Computed values

Calculations on an isolated neutral Mg–Si atom pair (lowest state found, head-on (180° c.m. scattering), c.m. energies) with scalar-relativistic ωB97M-V (remark: not checked against measurements) yield a distance of closest approach (at 1 eV) of 1.953 Å, a distance of closest approach (at 3 eV) of 1.781 Å, a distance of closest approach (at 10 eV) of 1.486 Å, a distance of closest approach (at 30 eV) of 1.126 Å, a distance of closest approach (at 100 eV) of 0.809 Å and a distance of closest approach (at 300 eV) of 0.593 Å.
Calculations on a free-standing (100) slab of tetragonal (P42/nmc) Hf0.5Zr0.5O2 with 8 cation layers (planes indexed in a 3.6 × 3.6 × 5.2 Å lattice, alternating hafnium and zirconium planes, 2 F replacing oxygen at each of 2 site(s) per 37 Å² per face) with r2SCAN+rVV10 (remark: not checked against measurements; it may have no barrier to the lower form; rough, as the bare film leaves this phase; only metastable) yield an energy change from the bare film (per O replaced by 2 F, taking up HF and giving off H2O, negative if favorable) of -2.192 eV.
With LDA, we obtain for a bilayer of WSSe (Se-W-S from the bottom) on WSSe (S-W-Se from the bottom) in AbA BcB stacking (sites lettered from the bottom, anions in capitals, in an applied vertical field D/ε0, positive upward, atoms held fixed) (remark: not checked against measurements) a calculated band gap at 2 V/nm of 1.372 eV.
With r2SCAN+rVV10, we obtain for the reaction Ru(EtCp)(NC4H4) → C11H12NRu* + H* (by C-H scission; Ru(EtCp)(NC4H4) = (ethylcyclopentadienyl)(pyrrolyl)ruthenium) on clean molybdenum (110) surface (surface cell area 1.12 nm²) (remark: this method missed its lab check on barriers; the adsorbed molecule has a nearly broken bond) an activation barrier (from the adsorbed state) of 0.49 eV.
Calculations on the gas-phase dissociative electron attachment e⁻ + MoMeF4 → MoMeF3 + F⁻ with ωB97M-V//ωB97X-D3(BJ) (remark: not checked against measurements) yield a thermochemical threshold energy at 0 K of 0.72 eV.
With HSE06, we obtain for an Ag dopant on a Si site in α-quartz silica (charge 0, spin 1/2, about C2 symmetry, nucleus: Si with 4 O at 1.60 to 1.62 Å, 3.6 Å from the atom with the most spin, mean of 2 alike) (remark: HSE06, which gave the structure, may spread the hole too far; the isotropic part lacks core polarization) a principal ²⁹Si hyperfine value (smallest in size) of -6.63 MHz, a principal ²⁹Si hyperfine value (middle in size) of -6.86 MHz and a principal ²⁹Si hyperfine value (largest in size) of -8.27 MHz.
Calculations on the reaction Y(CH3)* + F* + CH4(g) → Y(CH3)2* + HF(g) at a top Y atom (originally bonded to 3 O and 3 F) on fluorinated (111) facet of bixbyite Y2O3 carrying 3.1 F per square nanometre (1.94 nm² supercell) with rev-vdW-DF2//r2SCAN+rVV10 (remark: not checked against measurements; a state may be metastable) yield a reaction energy of the ligand's uptake of 3.00 eV.
Calculations on HF2⁻-mediated Si–Ge bond scission in the SiGe model cluster SiF3-GeH3 in water (microsolvated by 3 extra waters, 1 mol/L etchant, associative route) with r2SCAN-D4/SMD//B3LYP-D4 (remark: this method missed its lab check; a structure keeps a stray imaginary mode) yield a Gibbs energy of the product complex relative to the separated reactants (25 °C) of -143.4 kJ/mol.
With DLPNO-CCSD(T)/CBS//B3LYP-D4 plus ωB97M-V/SMD solvation, we obtain for HCl + GeH2(OH)(SiH3) → H2O + GeH2Cl(SiH3) (in water) (purely implicit solvation in pure water, undissociated molecules at 1 M) (remark: checked against only a few measurements) a Gibbs energy of reaction at 25 °C of -54.7 kJ/mol.
With r²SCAN, we obtain for mercury replacing zinc at the intrinsic stacking fault on the (111) plane in zinc telluride (ZnTe) [F-43m, no. 216] (q = 0) a Bader charge of Hg (on the site nearest the fault plane) of 0.17 e, a distance from Hg to its nearest atom (on the site nearest the fault plane) of 2.8 Å, a Bader charge of Hg (far from the fault) of 0.16 e, a distance from Hg to its nearest atom (far from the fault) of 2.802 Å and a relaxation volume (far from the fault) of 12.3 Å³.
With PBEsol, we obtain for antipolar orthorhombic (Pbca) ZrO2 with Ba on 3.12% of the cation sites and compensating vacancies on 1.56% of the O sites (clamped to the polar phase's (001) plane at +2% biaxial strain, in its own lowest orientation, one quasi-random Zr31BaO63 cell) (remark: not checked against measurements) an energy relative to the polar Pca21 film of -23.8 meV per formula unit.
Calculations on Ru(EtCp)2 adsorbed on bare Ta(110) (coverage 0.81 × 10¹⁴ cm⁻², molecular state) with vdW-DF2 (remark: the same calculation in r2SCAN+rVV10 missed its lab check; partly dissociated, with a bond stretched by over 18%; at best metastable, as a reacted form is lower in r2SCAN+rVV10) yield an adsorption energy (negative if bound) of -1.66 eV.
Calculations on the reactant complex of the gas-phase insertion Si(CH3)3(N(CH3)2) + SiF2 → CH3N(CH3)Si(CH3)2SiF2CH3 (spin singlet) with r2SCAN-D4//ωB97X-D3(BJ) (remark: not checked against measurements) yield an enthalpy at 298 K relative to the separated reactants of -88.7 kJ/mol.
With HSE06 on r2SCAN geometries, we obtain for an In atom (neighbours O at 2.06, 2.06 and 2.11 Å; H at 1.73 Å; nearest metal Zn at 3.17 Å; 1.73 Å from the defect) at an O vacancy holding two H (charge 0; as two H on metals; the missing O was bonded to 4 In; nearest metals In at 2.1 Å, In at 2.2 Å, In at 2.6 Å, In at 2.6 Å and In at 3.3 Å) in a-InGaZnO (In:Ga:Zn = 4:2:3) (remark: such values missed their lab check, which had only other elements; a learned potential made the glass; the sign means little, as η is near 1) a quadrupole coupling C_Q of ¹¹⁵In of 319 MHz and a field-gradient asymmetry η of 0.91.
With LAK + Boltzmann transport with a constant mean free path, we obtain for TaRuB [Pmma, no. 51] (r2SCAN-relaxed structure, b < c < a) (remark: the same calculation in r2SCAN missed its lab check; so anisotropic that a polycrystal's value can lie far from the mean) an apparent carrier density from the size of the mean Hall coefficient at 295 K of 1.88 ×10²² cm⁻³ and a Hall mobility at 295 K per nm of mean free path of 2.38 cm²/(V s).
Calculations on pyridine adsorbed on AlN(0001), with NH2 on three in four of the top Al atoms and NH3 on the rest (coverage 1.00 per nm², intact) with r2SCAN+rVV10 (remark: the slab has an unscreened polarization field) yield a net Bader charge on the adsorbate of 0.00 e and a vacuum level shift on adsorption of 0.13 eV.